DFT results

PBEsol gives TaNbO5 (Pm) a shortest distance from O to its first shell of neighbours of 1.868 Å and a longest distance from O to its first shell of neighbours of 2.161 Å.

rSCAN predicts that a 2D sheet of HfZrSnSe6 (hafnium zirconium tin selenide) (+4.5% biaxial strain in its plane) has an ionization potential of 6.45 eV.

PBEsol gives GeSc2Se2Te2 (I-4m2) (+0.8% biaxial strain in the (001) plane) (remark: doubtful: the gap is so narrow that the bands may be crossed or inverted) a calculated smallest direct gap of 0.225 eV.

MACE-MPA-0 (machine-learned potential) predicts that Sr2ScNbO6 (strontium scandium niobium oxide) (P4/mmm) has a volume of 13.8 Å³/atom.

PET-MAD-S 1.6 (machine-learned potential) gives A15 Mo3Pt (Pm-3n) (-1% biaxial strain in the (111) plane) an energy relative to the unstrained cell of 2.591 meV/atom and a mean in-plane stress, positive in tension of -2.610 GPa.

PBEsol gives a sheet of WTe2 (-0.8% uniaxial strain in its plane, at right angles to a shortest lattice vector) a mean distance to the nearest neighbour of 2.703 Å, a height between the outermost atoms of 3.631 Å, a shortest distance from W to its first shell of neighbours of 2.703 Å, a longest distance from W to its first shell of neighbours of 2.708 Å and a transverse strain in the plane of 0.123 %.

PET-OMAD-S (machine-learned potential) predicts that ZrTaSi2 (Pmm2) (remark: doubtful: it relaxed to a cell whose proportions differ from the given one's by over 8%) has a bulk modulus of 142 GPa.

r2SCAN gives ordered Sn0.5Si1.5GeC (Pmm2) (+3% biaxial strain in the (001) plane, other dimensions held) (remark: doubtful) an energy relative to the unstrained cell of 20.76 meV/atom.